Computed values

formula & system & method & remark & ΔE$_{diss}$(0 K) [eV] \\
\hline
SiH$_{2}$(OSiH$_{3}$) → SiH$_{2}$ + SiH$_{3}$O (gas phase) & - & PBE0-D3(BJ)//ωB97X-D3(BJ) & not checked against measurements & 4.50 \\
gas-phase dissociation SnMeF → SnMe + F & - & B2GP-PLYP-D3(BJ)//ωB97X-D3(BJ) & not checked against measurements & 5.06 \\
the gas-phase dissociation InCl2(NH2) → InCl2 + NH2 & - & r²SCAN-D4//ωB97X-D3(BJ) & not checked against measurements & 2.69 \\
H atom loss from gaseous CHI$_{2}$ to form CI$_{2}$ & - & r²SCAN-D4//ωB97X-D3(BJ) & not checked against measurements & 3.89 \\
the gas-phase dissociation Mg(NH2) → Mg + NH2 & - & PBE0-D3(BJ)//ωB97X-D3(BJ) & not checked against measurements & 1.91 \\
gas-phase dissociation SnMe3(NHMe) → SnMe2(NHMe) + CH3 & - & r²SCAN-D4//ωB97X-D3(BJ) & not checked against measurements & 2.49 \\
SnF$_{2}$(OH) → SnF$_{2}$ + OH (gas phase) & - & ωB97M-V//ωB97X-D3(BJ) & not checked against measurements & 1.57 \\
gas-phase dissociation LiCp → Li + Cp & - & ωB97M-V//ωB97X-D3(BJ) & not checked against measurements & 3.70 \\
F atom loss from gaseous VO$_{2}$F to form VO$_{2}$ & - & CCSD(T)//ωB97X-D3(BJ) & not checked against measurements; some of this molecule's thresholds have a large triples correction & 5.94 \\
gas-phase dissociation Ni(EtCp)2 → Ni(EtCp) + EtCp & - & B2GP-PLYP-D3(BJ)//ωB97X-D3(BJ) & not checked against measurements & 3.09 \\
gas-phase dissociation MoCp2(OMe) → MoCp(OMe) + Cp & - & ωB97M-V//ωB97X-D3(BJ) & not checked against measurements & 3.23 \\
the gas-phase dissociation Mo(C6H6)(CO) → Mo(CO) + C6H6 & - & r²SCAN-D4//ωB97X-D3(BJ) & not checked against measurements & 2.47 \\
F atom loss from gaseous CF$_{3}$CH$_{2}$I to form CH$_{2}$ICF$_{2}$ & parent molecule: 1,1,1-trifluoro-2-iodoethane & r²SCAN-D4//ωB97X-D3(BJ) & not checked against measurements & 4.97 \\
the gas-phase dissociation NiBr(NH2) → NiBr + NH2 & - & CCSD(T)//ωB97X-D3(BJ) & not checked against measurements & 3.12 \\
gas-phase dissociation Si(OMe)3(OCH2CF3) → Si(OMe)3 + OCH2CF3 & - & ωB97M-V//ωB97X-D3(BJ) & not checked against measurements & 5.48 \\
gas-phase dissociation SnMe(CF3) → SnMe + CF3 & - & B2GP-PLYP-D3(BJ)//ωB97X-D3(BJ) & not checked against measurements & 2.43 \\
the gas-phase dissociation S2F10 → SF5 + SF5 & parent molecule: disulfur decafluoride & PBE0-D3(BJ)//ωB97X-D3(BJ) & not checked against measurements & 1.38 \\
H atom loss from gaseous SiH$_{3}$(SH) to form SiH$_{2}$(SH) & - & PBE0-D3(BJ)//ωB97X-D3(BJ) & not checked against measurements & 3.61 \\
gas-phase dissociation YMe2(OH) → YMe2 + OH & - & CCSD(T)//ωB97X-D3(BJ) & not checked against measurements & 5.53 \\
Br atom loss from gaseous TiClBr$_{3}$ to form TiClBr$_{2}$ & - & PBE0-D3(BJ)//ωB97X-D3(BJ) & not checked against measurements & 3.15 \\
gas-phase dissociation PH(OMe) → P(OMe) + H & - & r²SCAN-D4//ωB97X-D3(BJ) & not checked against measurements & 3.07 \\
the gas-phase dissociation AsMe2(iPr) → AsMe(iPr) + CH3 & - & B2GP-PLYP-D3(BJ)//ωB97X-D3(BJ) & not checked against measurements & 2.71 \\
the gas-phase dissociation MoCl4(OtBu) → MoCl3(OtBu) + Cl & - & r²SCAN-D4//ωB97X-D3(BJ) & not checked against measurements & 2.60 \\
the gas-phase dissociation MoO2ClBr → MoOClBr + O & - & CCSD(T)//ωB97X-D3(BJ) & not checked against measurements; some of this molecule's thresholds have a large triples correction & 6.16 \\
SiH(NCO) → SiH + NCO (gas phase) & - & PBE0-D3(BJ)//ωB97X-D3(BJ) & not checked against measurements & 4.66 \\
gas-phase dissociation AlF3(SMe2) → AlF2(SMe2) + F & - & PBE0-D3(BJ)//ωB97X-D3(BJ) & not checked against measurements & 6.76 \\
gas-phase dissociation Hf(NH2)(NMe2)2 → Hf(NH2)(NMe2) + NMe2 & - & PBE0-D3(BJ)//ωB97X-D3(BJ) & not checked against measurements & 3.81 \\
gas-phase dissociation RuMeF → RuF + CH3 & - & PBE0-D3(BJ)//ωB97X-D3(BJ) & not checked against measurements & 2.52 \\
SiH(NSi$_{2}$H$_{6}$) → SiH + NSi$_{2}$H$_{6}$ (gas phase) & - & PBE0-D3(BJ)//ωB97X-D3(BJ) & not checked against measurements & 4.50 \\
O atom loss from gaseous VO(NH$_{2}$)$_{2}$ to form V(NH$_{2}$)$_{2}$ & - & PBE0-D3(BJ)//ωB97X-D3(BJ) & not checked against measurements & 6.36 \\
gas-phase dissociation GaMe3(PH3) → GaMe3 + PH3 & - & B2GP-PLYP-D3(BJ)//ωB97X-D3(BJ) & not checked against measurements & 0.35 \\
gas-phase dissociation Si(allyl)(OMe)3 → Si(OMe)3 + allyl & - & ωB97M-V//ωB97X-D3(BJ) & not checked against measurements & 3.53 \\